Computed values

Mg2Ru2Sn [P4/mbm], (100) surface, 9.9 Å film
functional: SG4
remark: doubtful: it includes the strain energy of another functional's geometry
specific surface energy: 1.71 J m⁻²

InAlPAs [Pmn2₁, orthorhombic], (100) face, t_film = 10.2 Å
functional: PBEsol
specific surface energy: 0.74 J m⁻²

Ge2Bi2Se5 [Cm], (010) surface, 8.6 Å film
functional: PET-OMAD-S (machine-learned potential)
specific surface energy: 0.26 J m⁻²

Co5GeSi4 [P4/m], (101) surface, 9.7 Å film
functional: BEEF-vdW
remark: doubtful: it includes the strain energy of another functional's geometry
specific surface energy: 1.37 J m⁻²

Fe₄Co₃Pd [I4₁/amd, tetragonal], (110) face, t_film = 8.1 Å
functional: EAM (force field)
specific surface energy: 1.70 J m⁻²

Bi₃SbS₆ [Cmc2₁, orthorhombic], (100) face, t_film = 10.9 Å
functional: PET-MAD-S 1.6 (machine-learned potential)
remark: doubtful: the cells may differ in a second way, such as a distortion that only some of them made, so their differences needn't come from the stated change
specific surface energy: 0.08 J m⁻²

Au₄GeBi₂ [P2₁/m, monoclinic], (010) face, t_film = 9.2 Å
functional: r²SCAN
remark: doubtful: it includes the strain energy of another functional's geometry
specific surface energy: 0.59 J m⁻²

Al₂PN [Cm, monoclinic], (010) face, t_film = 15.6 Å
functional: PBEsol
specific surface energy: 1.05 J m⁻²

ThRuSi₃ [I4mm, tetragonal], (100) face, t_film = 6.3 Å
functional: PET-OMat-S (machine-learned potential)
specific surface energy: 1.44 J m⁻²

Pt₂Pd [I4/mmm, tetragonal], (110) face, t_film = 3.9 Å
functional: SevenNet-0 (machine-learned potential)
specific surface energy: 1.60 J m⁻²

HfTiV2N4 [R3m], (11-20) surface, 7.5 Å film
functional: MACE-MPA-0 (machine-learned potential)
specific surface energy: 1.96 J m⁻²

NbCo₂B₂ [Cmc2₁, orthorhombic], (010) face, t_film = 19.0 Å
functional: PBEsol
specific surface energy: 3.47 J m⁻²

ZrNiGe [Pnma, orthorhombic], (100) face, t_film = 13.0 Å
functional: r²SCAN
specific surface energy: 2.28 J m⁻²

Sr₃Al₂Ge₄ [C2/m, monoclinic], (110) face, t_film = 15.8 Å
functional: r²SCAN
specific surface energy: 0.79 J m⁻²

ScInAlN₃ [C2/c, monoclinic], (010) face, t_film = 9.3 Å
functional: HSE06
remark: doubtful: it includes the strain energy of another functional's geometry
specific surface energy: 2.27 J m⁻²

hexagonal YH₃O₃, (0001) face, t_film = 5.2 Å
functional: SCAN
remark: doubtful: it includes the strain energy of another functional's geometry
specific surface energy: 0.86 J m⁻²

RuPt₂ [I4/mmm, tetragonal], (001) face, t_film = 17.5 Å
functional: optB88-vdW
remark: doubtful: it includes the strain energy of another functional's geometry
specific surface energy: 1.93 J m⁻²

AuCu₅ [Cmmm, orthorhombic], (010) face, t_film = 11.0 Å
functional: HSE06
remark: doubtful: it includes the strain energy of another functional's geometry
specific surface energy: 1.43 J m⁻²

GdPt₂Si₂ [P4/nmm, tetragonal], (100) face, t_film = 4.2 Å
functional: r²SCAN
remark: doubtful: it includes the strain energy of another functional's geometry
specific surface energy: 1.48 J m⁻²

Hf₆InN [R3̄, rhombohedral], (112̄0) face, t_film = 8.4 Å
functional: HSE06
remark: doubtful: it includes the strain energy of another functional's geometry
specific surface energy: 2.05 J m⁻²

copper molybdate-III, (010) face, t_film = 14.5 Å
functional: BLYP
remark: not the ground state; doubtful: it includes the strain energy of another functional's geometry
specific surface energy: 0.42 J m⁻²

fcc platinum, (311) face, t_film = 5.9 Å
functional: r²SCAN
specific surface energy: 1.82 J m⁻²
experiment: Pt (Fm-3m): mean surface energy = 2.28 J/m² (solid at melting point)

ZrCo4P2 [P42/mnm], (001) surface, 3.5 Å film
functional: HSE06
remark: doubtful: it includes the strain energy of another functional's geometry
specific surface energy: 2.01 J m⁻²

MgSc4AgZn2 [R-3m], (11-20) surface, 7.2 Å film
functional: HSE06
remark: doubtful: it includes the strain energy of another functional's geometry
specific surface energy: 1.33 J m⁻²

Ga₅AlN₃As₃ [P31m, trigonal], (101̄0) face, t_film = 16.0 Å
functional: HSE06
remark: doubtful: it includes the strain energy of another functional's geometry
specific surface energy: -0.38 J m⁻²

RuNi4Ga5 [P4/mmm], (110) surface, 6.2 Å film
functional: r2SCAN-L
remark: doubtful: it includes the strain energy of another functional's geometry
specific surface energy: 1.12 J m⁻²

NiAs-type niobium monosulfide, (101̄0) face, t_film = 11.3 Å
functional: PBEsol
specific surface energy: 1.08 J m⁻²

Co4CuSe8 [F-43m], (001) surface, 9.8 Å film
functional: HSE06
remark: doubtful: it includes the strain energy of another functional's geometry
specific surface energy: 0.54 J m⁻²

LaRhGa [P6̄2m, hexagonal], (101̄0) face, t_film = 18.4 Å
functional: r²SCAN
specific surface energy: 1.11 J m⁻²

MnFe₂Ni [P6̄m2, hexagonal], (112̄0) face, t_film = 7.3 Å
functional: PBEsol
remark: doubtful
specific surface energy: 3.19 J m⁻²

strontium metavanadate (SrV₂O₆) [C2/m, monoclinic], (110) face, t_film = 13.4 Å
functional: r²SCAN
remark: doubtful: the cells may differ in a second way, such as a distortion that only some of them made, so their differences needn't come from the stated change
specific surface energy: 0.57 J m⁻²

InSeO₃F [P1̄, triclinic], (001) face, t_film = 6.5 Å
functional: PBEsol
specific surface energy: 0.27 J m⁻²